Simulation summary

Calculations on Cu2Pb2PBi3 (space group C2) with DFT-r2SCAN yield an E_f of 0.16 eV per atom. With PET-OMat-S (machine-learned potential), we obtain for barium strontium iron oxide (BaSrFe2O6) (space group P4/mmm, #123) a second-order elastic constant C44 of 86.03 GPa, a Poisson's ratio from the Hill-averaged bulk and shear moduli of 0.231, an aggregate compressional wave velocity VP of 6.268 km s⁻¹, a polycrystalline transverse sound velocity of 3.708 km s⁻¹ and a θD from elastic constants of 527.3 K.